According to LDA, Ge2SbGaTe5 (P3m1) (+1.6% biaxial strain in the (0001) plane) (remark: doubtful) has a density of states within about 0.2 eV of the Fermi energy of 0.238 states/eV per atom.

At the PBEsol level, InGaZnO4 (R3m) (+1.5% uniaxial strain along [0001]) shows a mean atomic volume of 11.8 Å^3/atom.